DFT results

formula	functional	remark	transition-state energy relative to the separately adsorbed reactants [eV]
the reaction N(CH3)2* + H2O* → HN(CH3)2* + OH* on Mo(110)	RPBE//rev-vdW-DF2	-	0.36
the reaction CH2CCHC* + O* → CHCCHC* + OH* on Ru(0001)	RPBE//rev-vdW-DF2	-	1.60
elementary step *IrCl(CO)₃ + *Si(CH₃)₃ → *Ir(CO)₃ + *SiCl(CH₃)₃ on the Ir(111) surface	r²SCAN+rVV10//rev-vdW-DF2	the same calculation in rev-vdW-DF2 missed its lab check	1.52
the reaction H2* + I* → HI* + H* on Si-terminated tetragonal MoSi2(112)	rev-vdW-DF2	this method missed its lab check	0.88
the reaction C2H2* + O* → CHC* + OH* on Rh(111)	r²SCAN+rVV10//rev-vdW-DF2	the same calculation in rev-vdW-DF2 missed its lab check; the slab's lower magnetic state isn't used	1.80
Langmuir–Hinshelwood step Al(CH₃CH(CH₂)CH₃)2* + TaBr₅* → Al(CH₃CH(CH₂)CH₃)2Br* + TaBr₄* on the Al-terminated Al₃Ta(110) slab	r²SCAN+rVV10//rev-vdW-DF2	the same calculation in rev-vdW-DF2 missed its lab check; a lower minimum lies just before the saddle	0.05
the reaction CH2C(O)CH2O* + O* → CH2C(O)CHO* + OH* on Cu(111)	rev-vdW-DF2	this method missed its lab check	1.12
NH₃* + O* -> NH₂* + OH* step on the Si-terminated C54-TiSi₂(111) slab	rev-vdW-DF2	this method missed its lab check	0.58
reaction between surface-bound Ta(CH₃)₂NCl₂ and one hydrogen adatom to give Ta(CH₃)NCl₂ and CH₄, both adsorbed, on the N-terminated (10-11) face of epsilon-phase TaN	rev-vdW-DF2	this method missed its lab check; a lower path, on which other bonds change too, may exist; a much lower path may exist	1.79
the reaction Ni(CH2CHCH2)2* + O* → Ni(CH2CHCH2)(CH2CHCH)* + OH* on Ni(111)	rev-vdW-DF2	this method missed its lab check	1.07
reaction Al(C₂H₅)₃Cl* + ScCl₂* → Al(C₂H₅)₂Cl* + Sc(C₂H₅)Cl₂* on the Al/Sc-terminated Al₃Sc(111) surface	RPBE//rev-vdW-DF2	the saddle is only one stage's, and another may be higher; DFT didn't follow the whole path	0.29
the reaction WOF4* + H* → WOF3* + HF* on Si-terminated tetragonal WSi2(112)	rev-vdW-DF2	this method missed its lab check	1.55